First-principles data

Task: estimate the DFT-PBEsol result for Ir5RhCo8 in C2.
Answer: magnetic moment per atom 0.82 μB per atom